Simulation summary

With r2SCAN, we obtain for CaF2-type NiSi₂ ((001) in-plane biaxial strain of -0.75%) a density of states within about 0.2 eV of the Fermi level of 0.273 states/eV per atom, a mean Fermi velocity of 6.710 10⁵ m/s, an energy relative to the unstrained cell of 0.208 meV/atom and a mean in-plane stress, positive in tension of -0.680 GPa. With PBEsol, we obtain for UFeS₃ (Cmcm) (+0.8% strain applied along the [001] axis) a density of states within about 0.2 eV of the Fermi level of 1.349 states/eV per atom, a spin polarisation near the Fermi level of 87.70 %, a largest spin moment on one atom of 1.635 μB, an energy relative to the unstrained cell of 0.435 meV/atom and a uniaxial stress, positive in tension of 0.924 GPa. Calculations on Hf₂Ti₂In (Pmmm) with r2SCAN yield a density of states within about 0.2 eV of the Fermi level of 0.995 states/eV per atom. With r2SCAN+D3(BJ), we obtain for SnZrSe₂Te₂ (Cm) a density of states within about 0.2 eV of the Fermi level of 0.240 states/eV per atom. Calculations on Cs₂NaZnF₆ (Fm3̄m) ((111) in-plane biaxial strain of +0.5%) with LDA (remark: doubtful: the average over energy may be far from the value at the Fermi level itself, and can even change the other way) yield a density of states within about 0.2 eV of the Fermi level of 1.088 states/eV per atom. With rev-vdW-DF2, we obtain for Sn₂SSeTe₂ (P3m1) a density of states within about 0.2 eV of the Fermi level of 0.561 states/eV per atom. Calculations on PdPt₂Si₄ (R3̄m) ((0001) in-plane biaxial strain of -0.8%) with v2-sregTM yield a density of states within about 0.2 eV of the Fermi level of 0.332 states/eV per atom. With HSE06, we obtain for W₃Mo₂Ru₅ (P4/mmm) a density of states within about 0.2 eV of the Fermi level of 0.848 states/eV per atom. Calculations on Nb8Pt (Fmmm) with r2SCAN yield a density of states within about 0.2 eV of the Fermi level of 0.768 states/eV per atom, a shear modulus (Hill average) of 65.89 GPa, a Young's modulus (Hill average) of 177.4 GPa, a Poisson's ratio (Hill average) of 0.347, a longitudinal speed of sound in a polycrystal of 5.338 km/s and a transverse speed of sound in a polycrystal of 2.586 km/s. Calculations on Al₂Zr₂TeSe (P4mm) with r2SCAN yield a density of states within about 0.2 eV of the Fermi level of 0.638 states/eV per atom. Calculations on Na₂IrF₆ (P3̄1m) (pressurized to 15 GPa) with MS-B86bl (remark: doubtful: the result may owe much to the strain of another method's geometry) yield a density of states within about 0.2 eV of the Fermi level of 0.700 states/eV per atom and a spin polarisation near the Fermi level of -97.50 %. Calculations on TiTaIrRu₅ (Pmm2) with LDA yield a density of states within about 0.2 eV of the Fermi level of 1.162 states/eV per atom. With PBEsol, we obtain for MnCo2InN (P4/mmm) (+0.8% uniaxial strain along [001]) a density of states within about 0.2 eV of the Fermi level of 0.995 states/eV per atom, a spin polarisation near the Fermi level of -15.16 %, a largest spin moment on one atom of 2.311 μB, a magnetocrystalline anisotropy (positive for an easy axis) of -0.080 meV/atom, a magnetocrystalline anisotropy per volume (positive for an easy axis) of -1.145 MJ/m³ and an orbital moment of the most magnetic element of 0.019 μB. With PBEsol, we obtain for Nb₆MoRu (Pmmm) a density of states within about 0.2 eV of the Fermi level of 0.663 states/eV per atom. Calculations on Hf2Mn3Fe (R-3m) with OFR2 yield a density of states within about 0.2 eV of the Fermi level of 0.784 states/eV per atom, a spin polarisation near the Fermi level of 25.35 % and a largest spin moment on one atom of 1.696 μB. Calculations on FeCo₂Ga (P4/mmm) with OFR2 yield a density of states within about 0.2 eV of the Fermi level of 0.359 states/eV per atom, a mean Fermi velocity of 4.297 10⁵ m/s, a spin polarisation near the Fermi level of 29.34 % and a largest spin moment on one atom of 2.777 μB. Calculations on Ca8Co (Fm-3m) with vdW-DF-C09 (remark: doubtful) yield a density of states within about 0.2 eV of the Fermi level of 0.681 states/eV per atom. Calculations on AgPt₇ (R3̄m) with r2SCAN yield a density of states within about 0.2 eV of the Fermi level of 1.488 states/eV per atom. With HSE12s, we obtain for CaAuAs (P6̄m2) (+2.4% strain applied along the [11̄00] axis) a density of states within about 0.2 eV of the Fermi level of 0.178 states/eV per atom and a mean Fermi velocity of 5.230 10⁵ m/s. With HSE12s+SOC, we obtain for Lu₂ZnGe₂ (Immm) (cell parameters taken from Lu₂ZnSi₂) a density of states within about 0.2 eV of the Fermi level of 0.484 states/eV per atom. Calculations on L12 Ag₃In (+3.6% strain applied along the [111] axis) with HSE06 yield a density of states within about 0.2 eV of the Fermi level of 0.251 states/eV per atom and a mean Fermi velocity of 14.33 10⁵ m/s. Calculations on A15 Cr₃Ge (+0.5% strain applied along the [111] axis) with mBEEF yield a density of states within about 0.2 eV of the Fermi level of 0.703 states/eV per atom, an energy relative to the unstrained cell of 0.263 meV/atom and a uniaxial stress, positive in tension of 1.643 GPa. Calculations on Hf5Al2N3 (R-3m) (+1% uniaxial strain along [11-20]) with HSE03 yield a density of states within about 0.2 eV of the Fermi level of 0.284 states/eV per atom. With PBEsol, we obtain for Zr2Co2Ni (Immm) (+1.6% biaxial strain in the (001) plane) a density of states within about 0.2 eV of the Fermi level of 1.149 states/eV per atom, an energy relative to the unstrained cell of 4.752 meV/atom and a mean in-plane stress, positive in tension of 3.196 GPa.